Simulation summary

At the r2SCAN level, AgCsI₂(131) (space group Cmcm) shows a surface energy of 0.1 J/m2.
According to r2SCAN, GaO₂Sn(011̄2) (space group R3̄m) has a surface energy of 0.5 J/m2.
According to r2SCAN, the (102) surface of CuV8O20 (space group Amm2) (remark: may be polar) has a surface energy of 0.4 J/m2.
At the r2SCAN+rVV10 level, the (110) surface of IrO(OH) (space group Pmn21) shows a surface energy of 1.9 J/m2.
According to r2SCAN, Co₃Ni₄Pt(202̄1) (space group P6̄m2) has a surface energy of 2.2 J/m2.
According to r2SCAN, B₁₂C₂Tm(011) (space group Imma) has a surface energy of 2.3 J/m2.
According to r2SCAN, the (31-2) surface of SrCaAlAsO6 (space group Cm) has a surface energy of 1.3 J/m2.
At the r2SCAN+rVV10 level, the (100) facet of MgTe (magnesium telluride) (space group P4₂/mnm) shows a surface energy of 0.3 J/m2.